Compound, Case, Functional, Remark, Stretching force constant between H and Ge (the nearest Ge among the neighbors of H and of its starting site) [eV/Å²], Stretching force constant between H and Ge (the 2nd to 4th nearest Ge among the neighbors of H and of its starting site) [eV/Å²], Stretching force constant between H and Ge (the 5th to 7th nearest Ge among the neighbors of H and of its starting site) [eV/Å²]
Ge, "point defect H_Ge, -3 charge state, H relaxes to an interstitial-like position next to the vacated site", DFT (r2SCAN), "rough, as its electronic state depends on the k-points; rough, as an atom is too loosely held to be harmonic; sensitive to a small gap between the defect's levels", 13.8, 0.1, 0.3